Calculated properties

compound, case, functional, remark, result
gaseous WCl5(NHtBu)⁺, "doublet, cation of: (tert-butylamido)pentachlorotungsten", ωB97X-D3(BJ), the ion is at best metastable, net Hirshfeld charge on the W atom 0.61 e; lowest Hirshfeld partial charge on any Cl atom -0.03 e; highest Hirshfeld charge on any Cl atom 0.06 e; Hirshfeld charge of the NHtBu ligand 0.37 e; Hirshfeld spin population ρ_spin(W) -0.01; lowest Hirshfeld atomic spin density among the Cl atoms -0.02
"shorted Hf0.5Zr0.5O2 FeCAP (Pca21 phase, (001) orientation) with RhAl(110) on both sides", "monodomain ordered-alloy ferroelectric 8 cation layers thick, CsCl-type RhAl constrained to its in-plane lattice, abrupt interfaces, polarization with respect to Fm-3m fluorite", RPBE on r2SCAN+rVV10 geometries, not checked against measurements, out-of-plane internal field E_int in the film (positive if parallel to the polarization) 3.8 MV/cm